* monoclinic titanium telluride (TiTe3) in P21/m, monoclinic, +3% uniaxial strain parallel to [100]: r²SCAN+D3(BJ) calculated electronic band gap 0.00 eV
* SrPbHgO2Cl2 in Cm: AM05 calculated lowest direct bandgap 2.891 eV
* tetragonal TaNbCo4Mo2 intermetallic in P-4m2, tetragonal: PBEsol V/N 13.1 Å3/atom
* triclinic Sn4SiCGe4 in P1, triclinic: PET-OMAD-S (machine-learned potential) formation enthalpy 0.20 eV/atom